{"compound": "Tl2O2ClI", "space_group": "Pmm2", "system": "+2.4% biaxial strain in the (001) plane", "method": "LDA", "theoretical E_gap [eV]": 0.00}
{"compound": "Ag2HgSiSe4", "space_group": "I-42m", "method": "PBEsol+U", "theoretical E_gap [eV]": 0.00}